1. Lu2FeTiO6 (P-1): r2SCAN+U enthalpy of formation -3.19 eV per atom
2. TiVFe2 (Fm-3m): r2SCAN meta-GGA enthalpy of formation -0.14 eV per atom
3. monoclinic MnPtS4 (C2/m, #12): r2SCAN+rVV10 enthalpy of formation -0.59 eV per atom
4. CsTl2MoBr6 (P21/c): r2SCAN+U+rVV10 enthalpy of formation -1.14 eV per atom
5. C8H9CoNO6 (P-1): r2SCAN+rVV10 enthalpy of formation -0.61 eV per atom
6. monoclinic NdAgP4O12 (P2_1/c, #14): r2SCAN meta-GGA enthalpy of formation -2.45 eV per atom
7. triclinic AgCu2SiF8 (P-1, #2): r2SCAN+U enthalpy of formation -2.27 eV per atom
8. tetragonal LaInGe2 (P4/mmm, #123): r2SCAN meta-GGA enthalpy of formation -0.47 eV per atom
9. tetragonal LaAgOS (P4bm, #100): r2SCAN meta-GGA enthalpy of formation -2.23 eV per atom
10. monoclinic La6Au2PN (P2_1/c, #14): r2SCAN+rVV10 enthalpy of formation -1.01 eV per atom
11. tetragonal Li3BiO4 (P4_2/mnm, #136): r2SCAN meta-GGA enthalpy of formation -1.68 eV per atom
12. tetragonal AcRhSbO (P4/nmm, #129): r2SCAN meta-GGA enthalpy of formation -2.03 eV per atom
13. tetragonal UScTc2 (P4/mmm, #123): r2SCAN meta-GGA enthalpy of formation -0.25 eV per atom
14. monoclinic AgBrCl (Cm, #8): r2SCAN+rVV10 enthalpy of formation -0.43 eV per atom
15. monoclinic Sr2YNbO6 (C2/m, #12): r2SCAN meta-GGA enthalpy of formation -3.38 eV per atom
16. MgTi (P4/nmm): r2SCAN meta-GGA enthalpy of formation 0.03 eV per atom